DFT results

NaAg2UCl8 in P-1, #2 was studied in r2SCAN+U shifted to the HSE06 gap, where its refractive index at 589 nm (at 56° from a) equals 1.59, its refractive index at 589 nm (at 35° from b) equals 1.90 and its refractive index at 589 nm (at 36° from a) equals 2.16. FrLiLa2O4 in Cmcm was studied in r2SCAN shifted to the HSE06 gap, where its refractive index at 589 nm (along a) equals 1.99, its refractive index at 589 nm (along b) equals 1.97 and its refractive index at 589 nm (along c) equals 1.99.